Simulation summary

Compound  Case  Method  Remark  Lower limit of log10 of the uptake-rate ratio Ru(0001)/Al2O3 at 150 °C  Lower limit of log10 of the uptake-rate ratio Ru(0001)/Al2O3 at 250 °C  Lower limit of log10 of the uptake-rate ratio Ru(0001)/Al2O3 at 350 °C  log10(uptake rate on Ru(0001) / uptake rate on Al2O3) at 150 °C, upper limit  log10(uptake rate on Ru(0001) / uptake rate on Al2O3) at 250 °C, upper limit  log10(uptake rate on Ru(0001) / uptake rate on Al2O3) at 350 °C, upper limit
bare Ru(0001) versus amorphous Al2O3 with 7.2 OH per nm²  initial uptake of tricarbonyl(trimethylenemethane)ruthenium with no inhibitor, precursor at 10 Pa  transition-state theory on r²SCAN+rVV10 (no better than guessing on published processes)  this method missed its lab check on sticking probabilities; first steps on ideal surfaces, not a film's selectivity; one patch of a glass that a learned potential made; the limits are for a further step that takes 1 s or no time; the slab has a lower form; this approach missed its lab check on selectivity; uptake on Ru(0001) may be too high  8.6  8.0  7.6  10.9  10.0  10.6